{"formula": "LaPt3Si", "sg": "P4mm", "xc": "r2SCAN meta-GGA", "formation energy [eV/atom]": -1.17}
{"formula": "YCd2Sn", "sg": "P4/mmm", "xc": "r2SCAN meta-GGA", "formation energy [eV/atom]": -0.46}
{"formula": "RbBiTi2O6", "sg": "R3", "xc": "DFT (PBEsol)", "formation energy [eV/atom]": -2.44}
{"formula": "Pb2BrCl3", "sg": "R3m", "xc": "r2SCAN meta-GGA", "formation energy [eV/atom]": -1.29}
{"formula": "Ga12P10Se2S", "sg": "P21", "xc": "r2SCAN meta-GGA", "formation energy [eV/atom]": -0.57}
{"formula": "Cu2Si3P5", "sg": "I-4m2", "xc": "r2SCAN meta-GGA", "formation energy [eV/atom]": -0.18}
{"formula": "NaGaSe2", "sg": "I4/mcm", "xc": "HSE06+D3", "formation energy [eV/atom]": -1.01}
{"formula": "LaOsH9", "sg": "P-6m2", "xc": "r2SCAN meta-GGA", "formation energy [eV/atom]": -0.21}
{"formula": "In3BS3", "sg": "P21/m", "xc": "r2SCAN meta-GGA", "formation energy [eV/atom]": -0.40}
{"formula": "PbHfO3", "sg": "R3c", "xc": "r²SCAN+rVV10", "formation energy [eV/atom]": -2.82}
{"formula": "BaOs2P2", "sg": "I4/mmm", "xc": "r2SCAN meta-GGA", "formation energy [eV/atom]": -0.81}
{"formula": "CsKCl2F2", "sg": "P4/mmm", "xc": "r2SCAN meta-GGA", "formation energy [eV/atom]": -1.98}
{"formula": "Ca3MgCd4Zn2", "sg": "P4/mbm", "xc": "DFT (PBEsol)", "formation energy [eV/atom]": -0.29}
{"formula": "Lu3Ni4Ir2B3", "sg": "C2", "xc": "DFT (PBE)", "formation energy [eV/atom]": -0.62}
{"formula": "LaMgIr", "sg": "P-62m", "xc": "r2SCAN meta-GGA", "formation energy [eV/atom]": -0.65}
{"formula": "ZrSnO4", "sg": "Cmmm", "xc": "r2SCAN meta-GGA", "formation energy [eV/atom]": -2.76}
{"formula": "RbCl5", "sg": "P63/mmc", "xc": "r²SCAN+rVV10", "formation energy [eV/atom]": -0.88}
{"formula": "SrIrAs", "sg": "P213", "xc": "r2SCAN meta-GGA", "formation energy [eV/atom]": -0.90}
{"formula": "PdPt3S4", "sg": "Cmmm", "xc": "r²SCAN+rVV10", "formation energy [eV/atom]": -0.50}
{"formula": "PdTeSe", "sg": "P213", "xc": "r2SCAN meta-GGA", "formation energy [eV/atom]": -0.29}
{"formula": "SrTl2", "sg": "P63/mmc", "xc": "r2SCAN meta-GGA", "formation energy [eV/atom]": -0.45}
{"formula": "RbLi3Cl4", "sg": "C2/m", "xc": "r²SCAN+rVV10", "formation energy [eV/atom]": -2.10}
{"formula": "SrPb", "sg": "Cmcm", "xc": "r²SCAN+rVV10", "formation energy [eV/atom]": -0.72}
{"formula": "Lu3NiGa5", "sg": "P-62m", "xc": "r2SCAN meta-GGA", "formation energy [eV/atom]": -0.71}